Computed values

Within TASK, an O vacancy with 2 N in place of 2 O beside it near the interface of amorphous Al2O3 on ZnO(11-20) (0.5 Å into the amorphous Al2O3 from interface 1) (remark: one site in one model; the same calculation in HSE06 missed its lab check) is found to have a (+1/0) charge transition level above the VBM of ZnO of 1.37 eV.